Calculated properties

CuInTeS [#9], at a temperature of 300 K by r2SCAN+rVV10 → lattice thermal conductivity (a) 5.9 W/(m K), lattice thermal conductivity (b) 5.3 W/(m K), lattice thermal conductivity (c) 6.3 W/(m K)